Simulation summary

[RPBE//rev-vdW-DF2] reaction Ru(C6H6)(chd)* → Ru(C6H6)* + chd* on Ru(0001) precovered with 7.5 CO per nm², 1.59 nm² cell, chd: 1,3-cyclohexadiene (remark: the barrier may be too high, as the path starts above the reactants' lowest state; the path may rise further; only an estimate, as no saddle converged; the reactant is unbound in this method, so this means little): Ea from the adsorbed reactant = 2.78 eV
[HSE06] interstitial carbon close to the interface of SiO2 with the (1-100) face of 4H-SiC, host: amorphous SiO2, depth from interface 2: 5.1 Å, coordination at charge +2: 1 O + 1 Si, at charge -2: 1 O + 2 Si (remark: one site in one model; includes a wider rearrangement of the stack; the defect moves or rebonds away from this site; not converged with the cell's size; this method missed its lab check): thermodynamic charge-state transition energy (+2/0) measured from the valence band top of 4H-SiC = 1.13 eV, thermodynamic charge-transition level ε(+2/0) below the conduction-band minimum of 4H-SiC = 2.01 eV, E(+2/0) − EV, with EV of amorphous SiO2 = 3.49 eV, E_CBM(a-SiO2) − ε(+2/0) = 3.98 eV